Pd3Cu3Sn2 (space group R-3m, rhombohedral) was studied in DFT-PBEsol, where its density of states N(E) averaged over approximately E_F ± 0.2 eV equals 0.355 states/eV per atom. PbCdTe2 (space group R-3m) was studied in PET-OMat-S (machine-learned potential), where its cell volume per atom equals 32.0 Å³/atom. Mg2TiGeO6 (space group R3) (+3.6% biaxial strain in the (0001) plane, other dimensions held) was studied in DFT-PBEsol, where its average distance from each atom to its closest neighbor equals 1.946 angstrom, its minimum distance from Ge to its nearest neighbors equals 1.892 angstrom and its longest center-to-vertex distance in the Ge coordination polyhedron equals 2.027 angstrom. GeSnO3 (space group Pm-3m, cubic) was studied in DFT-PBEsol (remark: without LO-TO splitting), where its highest-frequency Γ mode without LO–TO splitting equals 759 cm^-1. FeGe2 (space group Fmmm) (-1% biaxial strain in the (110) plane) was studied in DFT-PBEsol, where its longest center-to-vertex distance in the Fe coordination polyhedron equals 2.515 angstrom and its out-of-plane strain ε_⊥ for the (110) orientation equals 0.558 %. Within DFT-PBE, PbCdSe2 (space group R3m, rhombohedral) is found to have a unit-cell parameter a of 4.436 angstrom, a c-axis length of 24.55 angstrom, a density of 5.686 g/cm3 and an average distance from each atom to its closest neighbor of 2.762 angstrom. Within DFT (LDA), LiNbO3-type ZnGeO3 (space group R3c) (+2% biaxial strain in the (10-10) plane, other dimensions held) is found to have a CBM effective mass of 0.21 m0. InS (space group P63/mmc, hexagonal) (using the InSe cell parameters) was studied in rev-vdW-DF2, where its c33 equals 4.22 GPa, its c44 equals 5.17 GPa and its isotropic Poisson ratio (VRH) equals 0.113. Within DFT-PBEsol, MgMnGe2N4 (space group Cm, monoclinic) is found to have a magnetic moment per atom of 0.62 μB/atom. Within rev-vdW-DF2, InGaS2 (space group I4/mcm, tetragonal) (P4/ncc starting geometry) (remark: doubtful) is found to have a density of states N(E) averaged over approximately E_F ± 0.4 eV of 0.089 states/eV per atom. Within revPBE, Ta2MoCo9 (space group R3m, rhombohedral) (ε_biax = +1.6% in the (0001) plane, all other strains zero) is found to have a density of states N(E) averaged over approximately E_F ± 0.4 eV of 0.996 states/eV per atom. Within PET-OMat-S (machine-learned potential), Mg2CdZn5Te8 (space group R3m, rhombohedral) (remark: without LO-TO splitting) is found to have a highest-frequency Γ mode without LO–TO splitting of 273 cm^-1. Within rev-vdW-DF2, Si3GeO8 (space group R-3, rhombohedral) is found to have a hole effective mass (harmonic mean over directions) of 1.407 m0. Mn2FeTe3 (space group R-3c, rhombohedral) (under biaxial strain of +1.5% in the (0001) plane) was studied in DFT-PBEsol (remark: doubtful), where its magnetic moment per atom equals 1.41 μB/atom. Within PET-OMat-S (machine-learned potential), L12 AgPt3 (space group Pm-3m) (-3% uniaxial strain along [001]) is found to have a ΔE vs. the undeformed cell of 3.950 meV/atom and a uniaxial tensile stress (negative in compression) of -2.549 GPa. Within DFT-r2SCAN, Ag3CuBr4 (space group R-3m, rhombohedral) (remark: doubtful) is found to have a hole effective mass (harmonic mean over directions) of 1.392 m0.